Computed values

| Compound | System | Method | Remark | Lower bound on log10(r_uptake on Pt(111) / r_uptake on HfO2) at 250 °C | Lower bound on log10(r_uptake on Pt(111) / r_uptake on HfO2) at 400 °C | Lower bound on log10(r_uptake on Pt(111) / r_uptake on HfO2) at 550 °C | Orders of magnitude by which uptake on Pt(111) is faster than on HfO2 at 250 °C, upper limit | Orders of magnitude by which uptake on Pt(111) is faster than on HfO2 at 400 °C, upper limit | Orders of magnitude by which uptake on Pt(111) is faster than on HfO2 at 550 °C, upper limit |
|---|---|---|---|---|---|---|---|---|---|
| bare Pt(111) versus amorphous HfO2 with 6.7 OH per nm² | initial uptake of MoO2Cl2 with no inhibitor, precursor at 10 Pa | transition-state theory on optB88-vdW//r2SCAN+rVV10 (no better than guessing on published processes) | r2SCAN+rVV10 missed its lab check on sticking probabilities; first steps on ideal surfaces, not a film's selectivity; one patch of a glass that a learned potential made; the limits are for a further step that takes 1 s or no time; this approach missed its lab check on selectivity; uptake on Pt(111) is rough | -5.6 | -8.1 | -9.7 | 0.0 | 0.0 | 0.1 |